DFT results

monoclinic Co2 Fe2 Mn1 Pt1 (P2/m, monoclinic) by rMS-RPBEl => theoretical energy gap 0.0 eV
monoclinic Cd4 Mg2 S2 Se3 Te1 (C2, monoclinic) by hybrid DFT (HSE06) => theoretical energy gap 0.8 eV
tetragonal Ga1 Pt5 Zn4 (P4/mmm, tetragonal), (101)-oriented surface, 11.2 Å thick by HISS => theoretical energy gap 0.0 eV
BeTe (F-43m) by revTPSS => theoretical energy gap 2.0 eV; vs experimental value: band gap 2.8 eV (indirect)
monoclinic F8 Ni1 Pd2 (C2/m, monoclinic), (100)-oriented surface, 4.5 Å thick by hybrid DFT (HSE06) (remark: not the ground state) => theoretical energy gap 0.0 eV
tetragonal Ag1 Pd2 Zr1 (P4/mmm, tetragonal), (110)-oriented surface, 9.7 Å thick by v2-sregTM => theoretical energy gap 0.0 eV
ScNbN2 (P63/mmc), (11-20) surface, 7.6 Å film by AM05 => theoretical energy gap 0.0 eV
rhombohedral Cl6 Na2 Zr1 (R3̄, rhombohedral) by HSEsol => theoretical energy gap 4.9 eV
CsRbK2Pt2Te4 (C2) by RS-DDH => theoretical energy gap 1.8 eV
monoclinic Br2 I4 Nb1 Rb2 (C2/m, monoclinic) by HSE03 (remark: doubtful: a missing or small moment may come from starting with too little spin, or none) => theoretical energy gap 0.0 eV
monoclinic As2 Ge3 P1 (C2/m, monoclinic), nanosheet, 1-layer-thick film by r2SCAN+D3(BJ) => theoretical energy gap 1.9 eV
monoclinic Cs1 K1 O1 (C2/m, monoclinic), (001)-oriented surface, 6.8 Å thick by DFT (PBEsol) => theoretical energy gap 0.7 eV
tetragonal Co1 Cu2 O2 Se2 Sr2 (I4/mmm, tetragonal) by DFT (PBEsol) => theoretical energy gap 0.0 eV
orthorhombic As1 Nb1 Se1 (Immm, orthorhombic) by DFT (LDA) => theoretical energy gap 0.0 eV
tetragonal Ni4 Rh1 (I4/mmm, tetragonal) by HSE12s => theoretical energy gap 0.0 eV
tetragonal Ag2 Cl3 Na1 (I4/mmm, tetragonal), (100)-oriented surface, 9.7 Å thick by HISS => theoretical energy gap 3.7 eV